gaseous SnCp, name: (cyclopentadienyl)tin / ωB97M-V//ωB97X-D3(BJ) / contribution of tin 5p atomic orbitals to the molecular orbital holding the excess electron in the rearranged anion: 91 % / contribution of carbon 2p atomic orbitals to the molecular orbital holding the excess electron in the rearranged anion: 8 % / root-mean-square (RMS) radius of the attached electron's orbital in the structurally rearranged anion: 2.3 Å